Calculated properties

## clean Co(0001), ordered monolayer of the thiol C8H18S (R-SH → RS* + ½ H2, R = octyl), areal density 3.81 nm⁻², 1-molecule supercell
rev-vdW-DF2 results
number of tail bonds in the gauche conformation: 0 per cell
mean number of surface anchoring bonds: 3 per molecule
average S–Co bond length (molecule–surface): 2.22 Å